| Crystal | Symmetry | System | Functional | Remark | Result |
|---|---|---|---|---|---|
| aqueous Si-N bond rupture in the Si(OSiH3)2(NH2)-NHSiH3 cluster model of Si oxynitride with H3PO4 and H3O⁺ as co-reactants | - | with 3 extra water molecules treated explicitly, 1 mol L⁻¹ preassembled etchant, via an associative pathway | LC-ωPBE-D3(BJ)/SMD//B3LYP-D4 | this method missed its lab check; the change with temperature is unreliable; probably overstates the barrier, as another protonated group would leave first; ωB97M-V's Si-N barriers are far below those from measured etch rates | log10 of the Eyring rate per bond in s⁻¹ (80 °C, 1 mol/L of preassociated etchant) 9.4; log10 of the Eyring rate per bond in s⁻¹ (160 °C, 1 mol/L of preassociated etchant) 10.2 |
| rs-Al0.75Sc0.25N with 4.17 cation% Ca and 4.17 cation% Hf | - | 0 GPa, Al32Sc12Hf2Ca2N48 quasirandom supercell, single configuration | HSE06 on r²SCAN+rVV10 geometries | not checked against measurements | highest filled level relative to the wurtzite phase's (aligned at the anions) 1.03 eV; lowest empty level relative to the wurtzite phase's (aligned at the anions) -0.78 eV |
| reaction Ni(Me-amd)2* → Ni(CH3NC(CH3)NCH2)(Me-amd)* + H* on Ni/Si-terminated NiSi(111) precovered with 1.3 Me-amd per nm² | - | 1.54 nm² cell, Me-amd: N,N'-dimethylacetamidinate | rev-vdW-DF2 | this method missed its lab check on clean surfaces' barriers | activation barrier from the adsorbed reactant 0.94 eV; energy of the transition state relative to the gas-phase reactant -3.29 eV; energy of the transition state less that on the clean surface, both relative to the gas 0.18 eV |
| AlH(CH3)2 adsorbed on Al-terminated γ-TiAl(110) precovered with 10.2 CH3 per nm² | - | A = 1.37 nm² | rev-vdW-DF2 | this method missed its lab check on clean surfaces; the surface itself rearranges; an adsorbed state may be short-lived; it may split as it lands; the layer has a lower arrangement that the search missed; may include a further rebuilding of the surface | adsorption energy (negative if bound) -0.51 eV |
| reaction HiPr-amd* → iPr-amd* + H* on Al-terminated NiAl(100) | - | HiPr-amd: N,N'-diisopropylacetamidine, iPr-amd: N,N'-diisopropylacetamidinate | rev-vdW-DF2 | this method missed its lab check | activation barrier from the adsorbed reactant 1.03 eV; energy of the transition state relative to the gas-phase reactant -1.73 eV |
| Ge(111), with one H on each top Ge atom | - | reaction Ge-H* + InMe3 → Ge-InMe2* + CH4 (ligand exchange on a hydrogen-ended surface), surface supercell of 1.25 nm² | r²SCAN+rVV10 | - | length of the new In-Ge bond in the product 2.63 Å |
| alpha-Al2O3 | R-3c | Ge on Al's site next to Hf on Al's site, charge +1, spin 1/2, about C3 symmetry, nucleus: Ge with 3 O at 1.83 Å, part of the defect and with the most spin | hybrid DFT (HSE06) | this charge is never the stable one; the isotropic part lacks core polarization | isotropic ⁷³Ge hyperfine coupling a -1096 MHz; axial ⁷³Ge hyperfine coupling b (A∥ = a + 2b) -13.0 MHz |
| vapor-phase ligand metathesis of ScBr3 with BCl3 giving ScBr2Cl and BBrCl2 | - | - | PBE0-D3(BJ)//ωB97X-D3(BJ) | not checked against measurements | reaction enthalpy at 298 K 12.4 kJ/mol |
| interstitially incorporated Rh in amorphous GeSe | - | averaged over the lowest-energy site in each cell | DFT (r2SCAN) | not checked against measurements; a learned potential made the glass | transition level above valence band (+3/+1) 0.11 eV; transition level above valence band (+1/0) 0.49 eV |
| cleavage of the Si-O bond in Si(CH2SiH3)(OH)2-OSiH3 by aqueous HF2⁻, a cluster model for low-k dielectrics and silane monolayers | - | 1 M etchant, 3 more waters treated explicitly, associative channel | PBE0-D3(BJ)/SMD//B3LYP-D4 | this method missed its lab check; the change with temperature is unreliable | log10 of the Eyring rate per bond in s⁻¹ (80 °C, 1 mol/L of etchant) 2.1 |
| the reaction MoH(Cp)* → MoH* + (Cp)* on Mo/Si-terminated tetragonal MoSi2(110) | - | - | r²SCAN+rVV10//rev-vdW-DF2 | the same calculation in rev-vdW-DF2 missed its lab check; the saddle has no imaginary mode on a rigid slab | activation barrier from the adsorbed reactant 3.06 eV |
| wurtzite AlN | P63mc | Ge on Al's site next to S on N's site, in its lowest form at each charge | hybrid DFT (HSE06) | not checked against measurements | lowest principal value of the elastic dipole (positive if it expands the crystal) (charge 0) 20.9 eV; middle principal value of the elastic dipole (positive if it expands the crystal) (charge 0) 21.7 eV; highest principal value of the elastic dipole (positive if it expands the crystal) (charge 0) 26.5 eV |
| alpha-cristobalite SiO2 (101) surface carrying 4.9 × 10¹⁴ single silanols/cm² | - | loss peak (mostly the bend of OH bonded to Hf and Si) in the infrared difference spectrum (after less before, reacting groups only, field normal to the surface, 20 cm-1 line width) of the step O-HfBr3* + H2O → O-HfBr2(OH)* + HBr (earlier: HfBr4 binds at O-H and loses Br as HBr), simulation cell of 1.6 nm² | r²SCAN+rVV10 | such values missed their lab check in r2SCAN+rVV10; the product may have lower forms | harmonic wavenumber 1151 cm-1 |
| Al3Cu2 | P-3m1, no. 164 | substitutional O (O_Cu) in the off-centre configuration | DFT (r2SCAN) | not checked against measurements; a lower pair with a displaced host atom isn't counted | formation energy relative to that of O's most stable site (extreme Cu-rich limit, where a native defect costs no energy) 0.16 eV |
| Ir(CH2CHCH2)3 adsorbed on Ir(111) precovered with 5.0 O per nm² | - | 1.61 nm² cell | rev-vdW-DF2 | this method missed its lab check on clean surfaces | adsorption energy (negative if bound) -1.39 eV; change in adsorption energy from the clean surface (positive if weaker) -0.03 eV |
| *(CH3)2NNH2 → *CH3N(CH2)NH2 + *H on NH*-precovered Ru(0001), 9.8 NH* nm⁻² | - | A = 1.02 nm² | optB88-vdW//rev-vdW-DF2 | the same calculation in rev-vdW-DF2 missed its lab check on clean surfaces' barriers; the layer rearranges into a higher form than its reference, and a lower one may exist; it binds differently on the clean surface | energy of the transition state less that on the clean surface, both relative to the gas 1.56 eV |